Within r²SCAN, a normal Si–Si bond in the vicinity of the Si(001)-SiO$_{2}$ interface (model no. 2) (1.9 Å into the Si from interface 1, total charge +1, reaction: Si-H-Si → Si-Si + H on a nearby anion) (remark: one path at one site in one model; the products have a lower arrangement; only H's modes are counted; not checked against measurements) is found to have a ZPE correction to E$_{a}$,fwd with ordinary hydrogen (protium) of -0.062 eV, a zero-point vibrational energy (ZPVE) correction to the forward barrier height, deuterium case of -0.044 eV, a zero-point vibrational energy correction to the reverse activation barrier, ordinary hydrogen (¹H) of -0.173 eV, a change in reverse barrier height due to zero-point energy, D case of -0.122 eV, a reaction-energy shift from zero-point motion for ¹H of 0.111 eV and a zero-point energy contribution to ΔE of reaction, with deuterium of 0.079 eV.